{"formula": "the gas-phase dissociation BClI2 → BI2 + Cl", "xc": "r2SCAN-D4//ωB97X-D3(BJ)", "remark": "not checked against measurements", "bond dissociation energy D_0 [eV]": 4.80}
{"formula": "the gas-phase dissociation CoCl2(OH2) → CoCl2 + H2O", "xc": "PBE0-D3(BJ)//ωB97X-D3(BJ)", "remark": "not checked against measurements", "bond dissociation energy D_0 [eV]": 0.69}